Task: estimate the DFT (LDA) result for Ge1 Hg4 Sn3 Sr6 (C2, monoclinic).
Answer: calculated band gap 0.00 eV

Task: estimate the DFT-HSE06 result for C1 W2 (P$\bar{3}$1m, trigonal).
Answer: calculated band gap 0.00 eV
When C1 W2 (hexagonal) is measured, the band gap is 0 eV (a metal, no gap).

Q: What does HSE03 give for a film with its surfaces parallel to the (100) planes of Ag1 F4 Pd1 (about 11 Å thick ({110} on the underlying tetragonal axes))?
A: The calculated band gap is 0.00 eV.

Q: What does DFT-PBEsol give for the (100) surface plane of Bi2 Ca3 H1 Na1 (Immm, orthorhombic) (11.5 Å film)?
A: The calculated band gap is 0.00 eV.